Simulation summary

crystal	space group	case	method	remark	result
ordered Hf$_{0.5}$Zr$_{0.5}$O$_2$	Pc, no. 7	Sc$_\text{Hf}$–N$_\text{O}$ pair, polar orthorhombic phase, Hf and Zr in alternate (001) planes, charge +3, spin 1/2, on the O site with 2 Hf and 1 Zr at a mean 2.11 Å, about C1 symmetry, nucleus: O with 2 Hf at 2.12 to 2.21 Å and 2 Zr at 2.14 to 2.30 Å, 2.53 Å from the atom with the most spin	PBEsol on HSE06 geometries	-	a$_{iso}$(¹⁷O) -4.30 MHz; axial component of the ¹⁷O hyperfine tensor, (A∥ − A$_{iso}$)/2 -3.52 MHz; ¹⁷O quadrupolar coupling constant C$_Q$ -1.25 MHz; spin density integrated over the atom's Voronoi cell 0.021 electrons
monoclinic ZrO2	P21/c	Mg on Zr's site next to a vacancy of O, charge +1, spin 1/2, on the O site with 3 Zr at a mean 2.09 Å, about C1 symmetry, nucleus: O with 2 Zr at 2.01 to 2.12 Å and 1 Mg at 2.12 Å, 2.57 Å from the atom with the most spin	HSE06	this charge is never the stable one	a$_{iso}$(¹⁷O) -18.0 MHz; axial component of the ¹⁷O hyperfine tensor, (A∥ − A$_{iso}$)/2 -12.4 MHz; ¹⁷O quadrupolar coupling constant C$_Q$ 1.64 MHz; EFG asymmetry parameter η 0.46; spin density integrated over the atom's Voronoi cell 0.071 electrons; atomic s spin population ρ$_s$ (PAW sphere) 0.003 electrons
monoclinic hafnium oxide	-	Cu$_\text{i}$–C$_\text{O}$ pair, charge 0, spin 1/2, on the O site with 4 Hf at a mean 2.20 Å, about C1 symmetry, nucleus: O with 1 Cu at 1.98 Å and 3 Hf at 2.11 to 2.20 Å, 3.04 Å from the atom with the most spin	HSE06	-	a$_{iso}$(¹⁷O) -4.78 MHz; axial component of the ¹⁷O hyperfine tensor, (A∥ − A$_{iso}$)/2 -3.51 MHz; ¹⁷O quadrupolar coupling constant C$_Q$ -1.77 MHz; EFG asymmetry parameter η 0.57; spin density integrated over the atom's Voronoi cell 0.017 electrons; atomic s spin population ρ$_s$ (PAW sphere) 0.001 electrons
bixbyite yttrium oxide	-	V$_\text{Y}$–Hf$_\text{Y}$ pair, charge -1, spin 1/2, on the Y site with 6 O at a mean 2.28 Å and the Y site with 6 O at a mean 2.28 Å, about C1 symmetry, nucleus: O with 3 Y at 2.14 to 2.21 Å, 3.18 Å from the atom with the most spin	DD-PBE0 on HSE06 geometries	this charge is never the stable one	a$_{iso}$(¹⁷O) -3.23 MHz; axial component of the ¹⁷O hyperfine tensor, (A∥ − A$_{iso}$)/2 -3.67 MHz; ¹⁷O quadrupolar coupling constant C$_Q$ -1.44 MHz; spin density integrated over the atom's Voronoi cell 0.021 electrons
alpha-alumina	-	H$_\text{i}$–Ca$_\text{Al}$ pair, charge +1, spin 1/2, about C1 symmetry, nucleus: O with 4 Al at 1.87 to 2.24 Å and 1 O at 2.10 Å, with the most spin	HSE06	-	a$_{iso}$(¹⁷O) -62.5 MHz; axial component of the ¹⁷O hyperfine tensor, (A∥ − A$_{iso}$)/2 -89.7 MHz; ¹⁷O quadrupolar coupling constant C$_Q$ -9.10 MHz; EFG asymmetry parameter η 0.36; spin density integrated over the atom's Voronoi cell 0.545 electrons; atomic s spin population ρ$_s$ (PAW sphere) 0.012 electrons
monoclinic gallium oxide	-	point defect Hg$_\text{Ga}$, charge 0, spin 1/2, on the Ga site with 6 O at a mean 2.00 Å, about C1 symmetry, nucleus: O with 3 Ga at 1.88 to 2.13 Å and 1 Hg at 2.15 Å, 2.15 Å from the atom with the most spin	r2SCAN on HSE06 geometries	in a test radical the isotropic part was over 25% off the all-electron value	a$_{iso}$(¹⁷O) -54.0 MHz; axial component of the ¹⁷O hyperfine tensor, (A∥ − A$_{iso}$)/2 -33.6 MHz
β-silicon nitride	-	Si$_\text{N}$–O$_\text{N}$ pair, charge -1, spin 1/2, on the N site with 3 Si at a mean 1.74 Å and the N site with 3 Si at a mean 1.74 Å, about C1 symmetry, nucleus: O with 2 Si at 1.59 to 1.66 Å, part of the defect, 2.54 Å from the atom with the most spin	r2SCAN on HSE06 geometries	in a test radical the isotropic part was over 25% off the all-electron value	a$_{iso}$(¹⁷O) -59.4 MHz; axial component of the ¹⁷O hyperfine tensor, (A∥ − A$_{iso}$)/2 -7.93 MHz
alpha-quartz SiO2	P3221	N on O's site next to interstitial Li, charge +1, spin 1/2, about C1 symmetry, nucleus: O with 2 Si at 1.59 to 1.62 Å, 2.71 Å from the atom with the most spin	DD-PBE0 on HSE06 geometries	-	a$_{iso}$(¹⁷O) -5.13 MHz; axial component of the ¹⁷O hyperfine tensor, (A∥ − A$_{iso}$)/2 -3.08 MHz; ¹⁷O quadrupolar coupling constant C$_Q$ -5.29 MHz; spin density integrated over the atom's Voronoi cell 0.015 electrons